Calculated properties

[HSE06 hybrid DFT] Gd₃InO₆ (No. 206): total magnetic moment per atom = 0.00 μB/atom
[r2SCAN meta-GGA] Rb2Mg3H8 (C2/m): total magnetic moment per atom = 0.00 μB/atom
[r2SCAN meta-GGA] γ′-tetrairon mononitride: total magnetic moment per atom = 2.18 μB/atom; vs experimental value: saturation moment per atom 1.8 μB (approximate, magnetometer)
[r2SCAN meta-GGA] Li₆O(PO₄)Cl (No. 216): total magnetic moment per atom = 0.00 μB/atom
[r2SCAN meta-GGA] TiPdGe (No. 62): total magnetic moment per atom = 0.00 μB/atom
[r2SCAN meta-GGA] K3HSe2O8 (C2/c): total magnetic moment per atom = 0.00 μB/atom
[r2SCAN meta-GGA] ScNi₄Sn (No. 216): total magnetic moment per atom = 0.00 μB/atom
[r²SCAN+U] Mn₂SbO₂(PO₄) (No. 62): total magnetic moment per atom = 0.00 μB/atom
[r2SCAN meta-GGA] lithium ruthenate (No. 11) (remark: the magnetic order is undecided): total magnetic moment per atom = 0.17 μB/atom
[r2SCAN meta-GGA] ErZnAsO (No. 129) (remark: 4f moments left out): total magnetic moment per atom = 0.00 μB/atom
[r2SCAN meta-GGA] Na₃BiZn₂O₆ (No. 12): total magnetic moment per atom = 0.00 μB/atom
[r²SCAN+rVV10] boron thiophosphate (No. 23): total magnetic moment per atom = 0.00 μB/atom
[r2SCAN meta-GGA] ZnGaPS (No. 25): total magnetic moment per atom = 0.00 μB/atom
[r²SCAN+U] orthorhombic SrCuO₂: total magnetic moment per atom = 0.00 μB/atom
[r²SCAN+rVV10] Sr₂NiZn (No. 160): total magnetic moment per atom = 0.00 μB/atom
[r²SCAN+U] GeV₃O₉ (No. 2): total magnetic moment per atom = 0.00 μB/atom
[r2SCAN meta-GGA] Sr₅Al₉ (No. 166): total magnetic moment per atom = 0.00 μB/atom
[r2SCAN meta-GGA] TcNi (P4/mmm): total magnetic moment per atom = 0.28 μB/atom
[r2SCAN meta-GGA] Rb₃(CO₃)F (No. 167): total magnetic moment per atom = 0.00 μB/atom
[r2SCAN meta-GGA] Zn₃In₂Te₆ (No. 146): total magnetic moment per atom = 0.00 μB/atom
[r2SCAN meta-GGA] α-copper(I) gallium oxide: total magnetic moment per atom = 0.00 μB/atom
[r2SCAN meta-GGA] CoAl₅ (No. 140): total magnetic moment per atom = 0.00 μB/atom
[r2SCAN meta-GGA] MgAl₂GeN₄ (No. 31): total magnetic moment per atom = 0.00 μB/atom
[r2SCAN meta-GGA] NiCd (Fd-3m): total magnetic moment per atom = 0.23 μB/atom